r²SCAN+rVV10 predicts that hexagonal Al₅BN₆ (P6̄2m, No. 189) has a mass density of 2.708 g/cc, a mean nearest-neighbour (NN) spacing of 1.685 Å, a lattice parameter a of 5.238 Å, a c-axis lattice parameter of 5.929 Å, an average distance d_avg from B to the 3 nearest atoms of 1.517 Å and an average distance d_avg from Al to the 3 nearest atoms of 1.796 Å.
PBE predicts that cubic ordered Al₀.₂₅Ga₀.₇₅Sb (P4̄3m, No. 215) has a mass density of 5.015 g/cc, a mean nearest-neighbour (NN) spacing of 2.689 Å, a lattice parameter a of 6.210 Å, an average distance d_avg from Ga to the 4 nearest atoms of 2.689 Å and an average distance d_avg from Al to the 4 nearest atoms of 2.689 Å.
PBE gives tetragonal ordered Na₀.₅Li₀.₅Ba₀.₅Sr₀.₅H₃ (I4̄m2, No. 119) a mass density of 3.263 g/cc, a mean nearest-neighbour (NN) spacing of 2.130 Å, an average distance d_avg from Ba to the 12 nearest atoms of 2.865 Å and an average distance d_avg from Sr to the 12 nearest atoms of 2.865 Å.
PBEsol predicts that β-quartz germanium dioxide has a mass density of 3.526 g/cc, a mean nearest-neighbour (NN) spacing of 1.736 Å, a lattice parameter a of 5.380 Å, a c-axis lattice parameter of 5.897 Å and an average distance d_avg from Ge to the 4 nearest atoms of 1.736 Å. Experiment gives GeO2 (tetragonal, P42/mnm) a density of 6.3 g/cm³.
PBE gives Ni6CdHg2Pb3 (P-6m2) a mass density of 11.19 g/cc, a mean nearest-neighbour (NN) spacing of 2.671 Å, a lattice parameter a of 5.313 Å, a c-axis lattice parameter of 9.031 Å, an average distance d_avg from Cd to the 9 nearest atoms of 2.838 Å and an average distance d_avg from Hg to the 9 nearest atoms of 2.842 Å.
PBEsol gives orthorhombic HfMoO₅ (hafnium molybdenum oxide) (Pmc2₁, No. 26) a mass density of 4.828 g/cc, a mean nearest-neighbour (NN) spacing of 1.833 Å, a lattice parameter a of 3.486 Å, a b of 11.76 Å, a c-axis lattice parameter of 5.949 Å and an average distance d_avg from Mo to the 4 nearest atoms of 1.797 Å.
r2SCAN gives La9Pd5Pt (P1) a mass density of 7.785 g/cc, a mean nearest-neighbour (NN) spacing of 3.004 Å, a lattice parameter a of 7.807 Å, a b of 7.858 Å, a c-axis lattice parameter of 7.877 Å and an average distance d_avg from Pt to the 9 nearest atoms of 3.135 Å.
PBE gives Li2Ge2TaNbO10 (P21/m) a mass density of 4.879 g/cc, a mean nearest-neighbour (NN) spacing of 1.817 Å, a lattice parameter a of 7.636 Å, a b of 6.782 Å, a c-axis lattice parameter of 7.794 Å and a β angle of the conventional unit cell of 90.01 deg.
PBE gives monoclinic AuCu₂AsSe₃S (Cm, No. 8) a mass density of 6.122 g/cc, a mean nearest-neighbour (NN) spacing of 2.370 Å, a lattice parameter a of 8.137 Å, a b of 7.988 Å, a c-axis lattice parameter of 5.576 Å and a β angle of the conventional unit cell of 90.38 deg.
PBEsol gives orthorhombic SrCaTiRuO₆ (Pmmm, No. 47) a mass density of 5.346 g/cc, a mean nearest-neighbour (NN) spacing of 2.080 Å, a lattice parameter a of 3.816 Å, a b of 5.483 Å, a c-axis lattice parameter of 5.533 Å and an average distance d_avg from Sr to the 12 nearest atoms of 2.748 Å.
PBEsol gives monoclinic ordered Li₄Au₂GaAs₀.₅P₀.₅ (Pm, No. 6) a mass density of 7.836 g/cc, a mean nearest-neighbour (NN) spacing of 2.596 Å, a lattice parameter a of 7.472 Å, a b of 4.310 Å, a c-axis lattice parameter of 7.594 Å and a β angle of the conventional unit cell of 109.4 deg.
PBE gives tetragonal Li₄SrB₂O₆ (P4₂/mnm, No. 136) a mass density of 2.712 g/cc, a mean nearest-neighbour (NN) spacing of 1.663 Å, a lattice parameter a of 8.905 Å, a c-axis lattice parameter of 3.598 Å and an average distance d_avg from Sr to the 6 nearest atoms of 2.584 Å.